First-principles data

* LiTa2O5 in Pnma: optB88-vdW (remark: doubtful: a missing or small moment may come from starting with too little spin, or none) electronic DOS in a window of about ±0.4 eV centered on the Fermi energy 0.315 states/eV per atom
* LiCr₂O₄ in Fd-3m, in the LiMo₂O₄ lattice: PBEsol (remark: doubtful: the average over energy may be far from the value at the Fermi level itself, and can even change the other way) electronic DOS in a window of about ±0.4 eV centered on the Fermi energy 0.522 states/eV per atom
* LiCo7O8 in R-3m: PW91 (remark: doubtful) electronic DOS in a window of about ±0.4 eV centered on the Fermi energy 1.199 states/eV per atom, DOS spin polarization near EF -9.03 %
* Nb₃TiO₈ in C2/m, -4.5% isotropic strain within the (001) plane: PBE electronic DOS in a window of about ±0.4 eV centered on the Fermi energy 0.442 states/eV per atom, total energy per atom referenced to zero strain 37.38 meV per atom, average in-plane stress (tensile positive) -11.45 GPa
* HfTi₂Mo₃N₆ in P3m1, -1.6% isotropic strain within the (0001) plane: r²SCAN electronic DOS in a window of about ±0.4 eV centered on the Fermi energy 0.368 states/eV per atom, total energy per atom referenced to zero strain 9.665 meV per atom, average in-plane stress (tensile positive) -9.567 GPa
* Si7C in C2/m, +0.75% biaxial strain in the (001) plane: PBEsol electronic DOS in a window of about ±0.4 eV centered on the Fermi energy 0.102 states/eV per atom, total energy per atom referenced to zero strain 1.338 meV per atom, average in-plane stress (tensile positive) 1.638 GPa
* TiRuIr₂O₈ in Cmm2, uniaxially strained by -0.8% along [010]: SCAN electronic DOS in a window of about ±0.4 eV centered on the Fermi energy 0.448 states/eV per atom
* Hf₃Zr₃CN₅ in Cm, uniaxially strained by +2% along [100]: PBE electronic DOS in a window of about ±0.4 eV centered on the Fermi energy 0.267 states/eV per atom, total energy per atom referenced to zero strain 5.346 meV per atom, uniaxial normal stress (compression negative) 6.989 GPa
* Bi₈Se₃S in P3m1: MS2 electronic DOS in a window of about ±0.4 eV centered on the Fermi energy 0.424 states/eV per atom
* Ta₂NbAl₉ in Fmmm: PBE electronic DOS in a window of about ±0.4 eV centered on the Fermi energy 0.181 states/eV per atom
* La3Ru8B6 in Fmmm, +1.8% shear strain between [100] and [001]: r²SCAN electronic DOS in a window of about ±0.4 eV centered on the Fermi energy 0.639 states/eV per atom, total energy per atom referenced to zero strain 0.732 meV per atom, τ_shear 1.280 GPa
* Nb₃VC₃Si in P3m1: PBE electronic DOS in a window of about ±0.4 eV centered on the Fermi energy 0.502 states/eV per atom